{"compound": "SnGe2SiO8", "space_group": "Imm2, #44", "system": "substitutional B on the Ge site (site 2 of 2), x_B = 25%", "method": "DFT (PBE)", "remark": "doubtful: the moment doesn't fit the electron count, so bands are partly filled on this k-mesh", "calculated widest band gap in the vicinity of the Fermi level [eV]": 1.959, "calculated electronic gap between occupied and empty levels [eV]": 0.000}
{"compound": "Pb3ZrTi2O9", "space_group": "P4mm", "method": "DFT (PBE)", "calculated widest band gap in the vicinity of the Fermi level [eV]": 1.843, "calculated electronic gap between occupied and empty levels [eV]": 1.843}